At the B3LYP level, cubic B$_{4}$SbP$_{3}$ in P$\bar{4}$3m shows a calculated VBM–CBM gap of 2.4 eV.

According to MACE-MPA-0 (machine-learned potential), monoclinic Hf$_{3}$Ta$_{5}$C$_{5}$ in Cm has a ΔE$_{f}$ of -0.7 eV atom⁻¹.

According to DFT (PBEsol), a film with its surfaces parallel to the (10$\bar{1}$0) planes of NiCdSn$_{2}$ (approximately 7 Å thick, indexed in the ordered unit cell, with Pb on the outermost Sn sites) has a work function of 4.0 eV.

At the DFT (r2SCAN) level, CoNiGeSi in Pmn21 shows a DOS near E$_{F}$ (about ±0.2 eV) of 0.356 states/eV per atom.

According to DFT (PBEsol), the (110) face of Heusler NbRu$_{2}$Al (4.4 Å thick layer) has a DOS near E$_{F}$ (about ±0.2 eV) of 0.845 states/eV per atom.

According to DFT (LDA), an atomically thin sheet of monoclinic Hf$_{2}$Zr$_{2}$S$_{5}$Se$_{3}$ in Cm (2L) has an electron affinity of 5.7 eV.

According to DFT (r2SCAN), a neutral In vacancy defect (v$_{\mathrm{In}}$) (site 1 of 5) in trigonal In$_{5}$AlN$_{6}$ in P3m1 (36-atom supercell) has an average outward displacement of the defect's nearest neighbors of 0.207 Å and a largest displacement of a host atom of 0.213 Å.

According to DFT (PBEsol), the (010) surface of NiSi in Pmmn (9.8 Å film) has an average distance from each atom to its closest neighbor of 2.311 Å, a separation of the film's two opposite outermost atomic planes of 8.132 Å and a shortest interatomic contact of 2.259 Å.